DFT results

r²SCAN+SOC gives the neutral V_Sn defect (site 1 of 3) in ordered Sn0.5Ge0.5Te in C2, #5 (36-atom cell, from the pure elements) (remark: doubtful: it includes the strain energy of another functional's geometry) a defect formation enthalpy ΔHf of 0.52 eV. optB88-vdW gives a neutral Cu vacancy (9-fold site) in Cu2Te in C2/m (24-atom cell, Te-rich) (remark: doubtful: it includes the strain energy of another functional's geometry) a defect formation enthalpy ΔHf of 0.28 eV. DFT (LDA) predicts that the neutral V_N defect (site 5 of 6) in Ga2B5N6As in Cm, #8 (42-atom cell, from the pure elements) (remark: doubtful: it includes the strain energy of another functional's geometry) has a defect formation enthalpy ΔHf of 3.44 eV. r²SCAN+SOC predicts that the neutral V_Rh defect (4-fold site) in Ba2Rh3IrSn4 in P-4m2, #115 (30-atom cell, from the pure elements) (remark: doubtful: it includes the strain energy of another functional's geometry) has a defect formation enthalpy ΔHf of 0.86 eV. DFT (r2SCAN) predicts that a neutral Y vacancy (next to 1 P, 2 Sb and 3 Te) in Y8Sb3PTe4 in R-3m (32-atom cell, from the pure elements) has a defect formation enthalpy ΔHf of 2.04 eV. PET-OMat-S (machine-learned potential) predicts that the neutral H_i defect in Ca2MnNi4As3 in P-4m2, #115 (30-atom cell, from the pure elements) (remark: not the ground state) has a defect formation enthalpy ΔHf of -0.35 eV. AM05 predicts that a neutral Ga vacancy in MnRh3Ga2 in P-3m1 (36-atom cell, from the pure elements) (remark: doubtful: it includes the strain energy of another functional's geometry) has a defect formation enthalpy ΔHf of 3.47 eV. DFT (r2SCAN) predicts that the neutral Pt_Au defect in RhPt6Au in P4/mmm, #123 (32-atom cell, from the pure elements) has a defect formation enthalpy ΔHf of -0.22 eV. DFT (r2SCAN) gives the neutral V_Al defect (site 1 of 3) in SrY2Al9 in R-3m, #166 (48-atom cell, from the pure elements) a defect formation enthalpy ΔHf of 1.53 eV. hybrid DFT (HSE06) gives the neutral Sc_Sn defect in Sc6Sn2O in P-3m1, #164 (27-atom cell, from the pure elements) (remark: doubtful: it includes the strain energy of another functional's geometry) a defect formation enthalpy ΔHf of 2.00 eV. PET-MAD-S 1.6 (machine-learned potential) gives a neutral Au-on-Ag antisite (site 1 of 2) in Au12Ag3Ga in P4/mmm (32-atom cell, from the pure elements) a defect formation enthalpy ΔHf of 0.13 eV. hybrid DFT (HSE06) gives the neutral O_i defect in SrIn5 in P6/mmm, #191 (36-atom cell, Sr-rich) (remark: doubtful: it includes the strain energy of another functional's geometry) a defect formation enthalpy ΔHf of -2.38 eV.